Computed values

According to HSE06+D3, W$_2$SSe$_2$Te (P3m1, no. 156) has a lattice parameter along the a axis of 3.286 Å, a c-axis length of 13.26 Å, a density ρ of 9.174 g/cm3, an average nearest-neighbor distance ⟨d$_{NN}$⟩ of 2.510 Å, a distance from tungsten to the closest atom in its first coordination shell of 2.417 Å and a maximum distance from W to its first-shell neighbors of 2.681 Å.
According to PBE+U, EuHgGe (Imm2, no. 44) has a lattice parameter along the a axis of 4.798 Å, a length of lattice vector b of 23.14 Å and a c-axis length of 8.371 Å.
According to DFT-r2SCAN, ordered Ta$_{0.5}$Nb$_{0.5}$O$_2$ (Pmn2$_1$, no. 31) has a lattice parameter along the a axis of 2.906 Å, a length of lattice vector b of 9.901 Å, a c-axis length of 4.933 Å, a density ρ of 7.907 g/cm3, an average nearest-neighbor distance ⟨d$_{NN}$⟩ of 1.992 Å and a distance from tantalum to the closest atom in its first coordination shell of 1.953 Å.
At the DFT-r2SCAN level, Ag$_3$Cu$_3$Pt (Cmcm, no. 63) ((100) in-plane biaxial strain of +1%) shows a lattice parameter along the a axis of 3.916 Å, a length of lattice vector b of 26.26 Å, a c-axis length of 3.994 Å, a density ρ of 11.47 g/cm3, an average nearest-neighbor distance ⟨d$_{NN}$⟩ of 2.631 Å and a distance from copper to the closest atom in its first coordination shell of 2.465 Å.
At the DFT-HSE06 level, Ba$_3$Sn$_2$O$_7$ (Cmmm, no. 65) ((100) in-plane biaxial strain of -2.4%) shows a lattice parameter along the a axis of 4.178 Å, a length of lattice vector b of 22.30 Å, a c-axis length of 3.975 Å, a density ρ of 6.827 g/cm3, an average nearest-neighbor distance ⟨d$_{NN}$⟩ of 2.230 Å and a distance from barium to the closest atom in its first coordination shell of 2.783 Å.
At the DFT-PBEsol level, a sheet of Ga4TeSeS2 (-1.5% uniaxial strain along a shortest lattice vector) shows a lattice parameter along the a axis of 3.698 Å, a length of lattice vector b of 6.481 Å, an average nearest-neighbor distance ⟨d$_{NN}$⟩ of 2.402 Å, a z$_{max}$ − z$_{min}$ of the atomic positions of 5.057 Å, a distance from tellurium to the closest atom in its first coordination shell of 2.605 Å and a maximum distance from Te to its first-shell neighbors of 2.628 Å.
According to DFT-r2SCAN, Ge5SSe2Te2 (R-3m) (at 4 GPa) has a lattice parameter along the a axis of 3.970 Å, a c-axis length of 48.31 Å, a density ρ of 6.108 g/cm3, an average nearest-neighbor distance ⟨d$_{NN}$⟩ of 2.783 Å, a distance from germanium to the closest atom in its first coordination shell of 2.697 Å and a maximum distance from Ge to its first-shell neighbors of 2.892 Å.
At the DFT-r2SCAN level, W$_4$ReMo$_3$Sn$_4$ (Amm2, no. 38) ((100) in-plane biaxial strain of +0.75%) shows a lattice parameter along the a axis of 4.478 Å, a length of lattice vector b of 4.533 Å, a c-axis length of 22.16 Å, a density ρ of 12.44 g/cm3, an average nearest-neighbor distance ⟨d$_{NN}$⟩ of 2.740 Å and a distance from rhenium to the closest atom in its first coordination shell of 2.655 Å.